Calculated properties

Formula; Symmetry; Theory; Remark; V/N [Å3/atom]
Rh2NiCr; P4/mmm; OFR2; doubtful; 12.4
BaAgPdZn2; F222; r2SCAN; -; 22.0
Zr2InN; Cmcm; PBEsol; -; 16.8
In5NiRh4; P4/mmm; r2SCAN+rVV10; -; 16.0
Ti2Hf3S5Se5; Cm; rVV10; -; 23.2
MoTa7; I4/mmm; SevenNet-0 (machine-learned potential); -; 17.9
SnZn2Se4; P-42m; PBEsol; -; 24.8
Ge2SeTe; Cm; PBEsol; -; 23.9
Cu2SiSe3; Cc; r2SCAN; -; 20.7
Cu4YLaO8; I-4; PBEsol; -; 11.3
Hf2AlGa5; Cmmm; PBEsol; -; 16.5
Ti2PbSnO6; I4mm; HSE06; -; 13.5